Within r2SCANh, LaY₇Ta₂₄N₄₈ in Cm is found to have a theoretical band gap of 1.42 eV.

AcSnO in P4/nmm was studied in HSE06, where its theoretical band gap equals 0.00 eV.

Within an optimally tuned hybrid with spin-orbit coupling, Zn₂SnSiP₄ in I-4 is found to have a theoretical band gap of 1.97 eV.

Within r2SCAN+rVV10, C6O3N6 in P63/m is found to have a theoretical band gap of 4.30 eV.

Within r2SCAN0, Y₈Si₇O₂₅(SO₃) in Cm is found to have a theoretical band gap of 6.35 eV.

Within GW (G0W0@r2SCAN), Si₂BP in I-42d is found to have a theoretical band gap of 1.07 eV.

Within r2SCAN+rVV10, Na₃LaO₃ in Pm-3m is found to have a theoretical band gap of 1.23 eV.

AgCd₂InS₄ in Pmn2₁ was studied in HSE06+D3, where its theoretical band gap equals 1.96 eV.

MgBe₄Te₅ in I-4m2 was studied in HSE06, where its theoretical band gap equals 2.67 eV.

CaSe₃ in P-42₁m was studied in HSE06, where its theoretical band gap equals 1.84 eV.

PtSnO₄ in P2/m was studied in DD-r2SCANH with spin-orbit coupling, where its theoretical band gap equals 1.85 eV.

Within r2SCAN+rVV10, BePbP₂ in I-42d is found to have a theoretical band gap of 0.29 eV.

Within HSE06, Hg₃In₂Se₆ in C2 is found to have a theoretical band gap of 1.01 eV.

Cu₂CdSnSeS₃ in Cm was studied in HSE06+D3, where its theoretical band gap equals 1.16 eV.

Within r2SCAN, Cd₂Sn₂Sb₃As in C2 is found to have a theoretical band gap of 0.00 eV.

Within vdW-DF-cx, 4H-SnSe₂ is found to have a theoretical band gap of 0.13 eV. Measurements on SnSe2 (phase not stated) find a band gap of 1.0 eV (single crystal, indirect, forbidden transitions, optical absorption).

KLa2NbO6 in C2/m was studied in r2SCAN, where its theoretical band gap equals 4.22 eV.

Ba(SCN)Cl in P21/m was studied in HSEsol, where its theoretical band gap equals 5.15 eV.

Within HSE06, HgBi2 in P-3m1 is found to have a theoretical band gap of 0.00 eV.

Ag₃Ge₅P₆ in I-43m was studied in HSE06, where its theoretical band gap equals 0.90 eV. In experiments on Ag3Ge5P6 (I-43m), the band gap is 0.76 eV (single crystal, p-type).

Within HSE06, Cu₂Se₃ in Fdd2 is found to have a theoretical band gap of 0.00 eV.

Within HSE06, Cd₂Si₂Sb₃P in C2 is found to have a theoretical band gap of 1.05 eV.

Within HSE06, Ag₃BiSe₂S₂ in C2 is found to have a theoretical band gap of 0.17 eV.

W₅Pt₃ in Cmmm was studied in r2SCAN, where its theoretical band gap equals 0.00 eV.